Simulation summary

Si4TiV (No. 38), (010) face, film thickness 6.9 Å / r2SCAN / WF 4.57 eV
HfZrO3S (Pmm2), neutral Zr interstitial, 24-atom cell / PBEsol / total spin moment ms of the cell 0.074 μB / maximum local spin moment 0.011 μB
Cd2MgO4Zn (No. 38) / MACE-MPA-0 (machine-learned potential) / cell volume per atom 15.3 Å^3/atom
TiGeO4 (Pnc2), Bi substituting for Ti, 1 in 4 / LDA (remark: doubtful) / total spin moment ms of the cell 0.231 μB / maximum local spin moment 0.063 μB
AlCo2Ni (No. 139), (100) face, film thickness 3.6 Å / PBE / average DOS within approximately ±0.2 eV of the Fermi level 1.018 states/eV per atom / degree of spin polarisation around EF -55.63 % / maximum local spin moment 1.519 μB
Mn2Pt2SnSb (R3m), Cr substituting for Mn (site 1 of 2), 25% Cr / LAK / average DOS within approximately ±0.4 eV of the Fermi level 0.423 states/eV per atom / degree of spin polarisation around EF 24.74 % / total spin moment ms of the cell 14.69 μB / maximum local spin moment 4.038 μB
HfSSe3Ta (No. 8), atomically thin sheet, 1-layer-thick film / r²SCAN+D3(BJ) / average DOS within approximately ±0.2 eV of the Fermi level 0.326 states/eV per atom
ordered Hf0.5Ti0.5N (No. 10) / PBEsol / average DOS within approximately ±0.4 eV of the Fermi level 0.412 states/eV per atom
CoWP (Pnma), (001) surface, 6.7 Å film / r²SCAN+rVV10 / WF 4.33 eV
GaAl2P3 (Imm2), (010) surface, 11.6 Å film / PBEsol / conduction band minimum below the vacuum level 4.39 eV
ordered In0.75Al0.25N (No. 6), Al-site Ge, 1/4 substitution / optB86b-vdW / computed HOMO-LUMO gap 0.000 eV
CdMgO4Zn2 (No. 1) / SevenNet-l3i5 (machine-learned potential) / cell volume per atom 13.4 Å^3/atom